At the r²SCAN level, IrNbTa$_{14}$ [Cmmm] shows an E$_{f}$ of -0.13 eV atom⁻¹.